| Formula | Symmetry | Case | Theory | Remark | Electron work function [eV] | measured |
|---|---|---|---|---|---|---|
| (10$\bar{1}$0) hexagonal close-packed lanthanum surface | - | d$_{slab}$ = 9.5 Å | r²SCAN | - | 3.08 | La (α, hexagonal, P63/mmc): work function = 3.5 eV |
| (1 0 0) TiTaAl$_{4}$ surface | P2/m | d$_{slab}$ = 18.1 Å | r²SCAN | - | 4.16 | - |
| K | Im-3m | (111) surface, 21.4 Å film | r²SCAN | - | 2.15 | K (A2 (bcc), Im-3m): work function = 2.25 eV (photoelectric) |
| PtCdSb3 | I4mm | sheet, 2 layers | GGA-PBE | doubtful | 4.38 | - |